At the r2SCAN+rVV10 on rescaled r2SCAN geometries level, interstitial Cl in TiSi2 [Fddd] (Cl takes a site of Si and pushes that atom out, under 1 bar of Cl2, if no compound forms) (remark: not checked against measurements) shows a log10 of the chlorine solubility (atoms per host atom) at 100 °C of -49.1, a log10 of the chlorine solubility (atoms per host atom) at 400 °C of -29.3 and a log10 of the chlorine solubility (atoms per host atom) at 800 °C of -20.0. At the PW6B95-D3(BJ)//ωB97X-D3(BJ) level, the vapor-phase conversion of WF6 to W(N(CH3)2)F5 by protonolysis with HN(CH3)2 (byproduct HF) (remark: the same calculation in ωB97M-V missed its lab check on transition metals' reaction enthalpies) shows a 298 K reaction enthalpy of 10.9 kJ/mol.